DFT results

Crystal, Space group, Method, "Energy of mixing ΔE_mix (reference states: MgTe and HgTe, both in space group F-43m) [meV atom⁻¹]"
tetragonal MgHgTe2, No. 115, PET-OMat-S (machine-learned potential), 9.940